- CdHg3Te4 (space group Pmn21): HSE06 calculated bandgap 0.32 eV
- CaScAuTe3 (space group P21/m): HISS calculated bandgap 0.55 eV
- K2NaSbO4 (space group I-4), (100) surface, 6.1 Å film: PBEsol calculated bandgap 2.90 eV
- Au4InGa2 (space group R-3m), (10-11) surface, 3.6 Å film: HSE06 calculated bandgap 0.00 eV